tetragonal Co$_4$NiPd$_3$Si$_4$ [I-42m]
functional: DFT (r2SCAN)
remark: doubtful; without LO-TO splitting
top optical phonon: 441 cm⁻¹